S on the Al site (SAl) in nickel monoaluminide (NiAl) in Pm3̄m was studied in LAK + defect scattering theory (remark: not checked against measurements; another form has nearly the same energy), where its specific residual resistivity (dilute limit) equals 7.49 μΩ cm per at.%.

Within PBEsol + defect scattering theory, an Al-on-Y antisite (AlY) in YAl₃ in P6₃/mmc (remark: not checked against measurements) is found to have an average residual resistivity per at.% over crystal directions, dilute limit of 28.7 μΩ cm per at.%.

P on the Al site (PAl) in ruthenium monoaluminide (RuAl) in Pm3̄m was studied in r²SCAN + defect scattering theory (remark: not checked against measurements), where its specific residual resistivity (dilute limit) equals 1.80 μΩ cm per at.%.

Al vacancy in Al5W in P6322 (the 2b Al site) was studied in LAK + defect scattering theory (remark: not checked against measurements; only the initial slope, as a whole at.% may add far less; may not be converged with the cell's size), where its average residual resistivity per at.% over crystal directions, dilute limit equals 10.6 μΩ cm per at.%.

Within r²SCAN + defect scattering theory, Cl on the Ca site (ClCa) in CaAl₂ in Fd3̄m (remark: not checked against measurements) is found to have a specific residual resistivity (dilute limit) of 16.9 μΩ cm per at.%.

Ni on Si's site in NiSi2 in Fm-3m was studied in RPBE + defect scattering theory (remark: not checked against measurements; the real crystal may never be dilute in its defects), where its specific residual resistivity (dilute limit) equals 11.2 μΩ cm per at.%.

Within LAK + defect scattering theory, interstitial Al in Mo3Al in Pm-3n (remark: not checked against measurements; a host atom left its site as it relaxed; another form may be the real one) is found to have a specific residual resistivity (dilute limit) of 51.3 μΩ cm per at.%.

Within PBEsol + defect scattering theory, Cr on Ag's site in Ag in Fm-3m (remark: the functionals differ widely) is found to have a specific residual resistivity (dilute limit) of 2.06 μΩ cm per at.%.

Within LAK + defect scattering theory, substitutional Ar (ArCu) in copper (Cu) in Fm3̄m is found to have a specific residual resistivity (dilute limit) of 6.71 μΩ cm per at.%.

Within PBEsol + defect scattering theory, Mg on the Al site (MgAl) in AlCu in C2/m (Al site, Wyckoff position 4i, nearest neighbor Cu at 2.43 Å, β = 125°) (remark: not checked against measurements) is found to have an average residual resistivity per at.% over crystal directions, dilute limit of 1.90 μΩ cm per at.%.

Within RPBE + defect scattering theory, Rh on the Si site (RhSi) in titanium disilicide (TiSi₂) in Fddd (a < b < c axis setting) (remark: not checked against measurements) is found to have an average residual resistivity per at.% over crystal directions, dilute limit of 37.4 μΩ cm per at.%.

Off-center N_Si in zirconium monosilicide (ZrSi) in Cmcm was studied in r²SCAN + defect scattering theory (remark: not checked against measurements), where its average residual resistivity per at.% over crystal directions, dilute limit equals 29.6 μΩ cm per at.%, its a-axis residual resistivity per atomic percent in the dilute limit equals 33.8 μΩ cm per at.%, its dilute-limit defect resistivity per at.% for current along b equals 32.5 μΩ cm per at.% and its residual resistivity increase per at.% of defects along [001], dilute limit equals 22.5 μΩ cm per at.%.